Calculated properties

PBEsol gives In<sub>4</sub>AuCu (P4/mmm, #123) (remark: doubtful) an energy of mixing from AuIn2 and CuIn2 in the Fm-3m structure of -2.148 meV/atom.